According to SCAN+rVV10, a slab model of the (100) surface of Cl1 Hg1 Tl1 (roughly 9 angstroms thick, using the ordered phase's crystallographic axes, outermost chlorine atoms replaced by bromine) has a calculated band gap of 1.5 eV. At the DFT-PBEsol level, orthorhombic In1 K1 Se1 (0 0 1) [Cmcm] (t_film = 13.0 Å) shows a calculated band gap of 0.6 eV. At the r2SCAN+rVV10 level, monoclinic N2 O1 Zr8 (0 1 0) [C2/m] (t_film = 7.6 Å) shows a calculated band gap of 0.0 eV. At the HISS level, a slab model of the (110) surface of Pd2 Pt3 (≈8-Å-thick layer, film plane {100} in the underlying cubic frame, outermost Pd exchanged for Ni) shows a calculated band gap of 0.0 eV. According to DFT-HSE06, Ce2Pd2Pb [P4/mbm] has a calculated band gap of 0.0 eV. According to vdW-DF-cx, a free-standing 2D crystal of orthorhombic Hf1 S4 Sn1 [Pmc21] (1-layer) has a calculated band gap of 0.3 eV. When Y2O3 (Ia-3) is measured, the band gap is 5.6 eV (approximate value). According to DFT-HSE06, Gd2S3-type Y2O3 [Pnma] has a calculated band gap of 4.3 eV. According to DFT-PBEsol, tetragonal Ca1 Pb4 Te5 [I4/m] has a calculated band gap of 1.1 eV. According to DFT (LDA), trigonal Co5 Pd1 (10-10) [P-3m1] (t_film = 6.6 Å) has a calculated band gap of 0.0 eV. At the DFT-r2SCAN level, the (10-10) surface of HfPdSi [P-62m] (13.2 Å film) shows a calculated band gap of 0.0 eV. According to HISS, tetragonal Al2 Co1 Ru2 (0 0 1) [I4/mmm] (t_film = 14.0 Å) has a calculated band gap of 0.0 eV. At the AM05 level, orthorhombic Ag2 Fe1 La5 [Pbam] shows a calculated band gap of 0.0 eV. At the MS-B86bl level, a free-standing 2D crystal of S1 Sn1 Te3 Zr1 shows a calculated band gap of 0.0 eV. At the HSEsol level, the (10-10) surface of SrIn5 [P6/mmm] (13.4 Å film) shows a calculated band gap of 0.0 eV. At the rev-vdW-DF2 level, rhombohedral Ba1 Pd1 Zn2 (11-20) [R3m] (t_film = 6.6 Å) shows a calculated band gap of 0.0 eV. According to DFT-HSE06, D022 MoNi3 [I4/mmm] has a calculated band gap of 0.0 eV.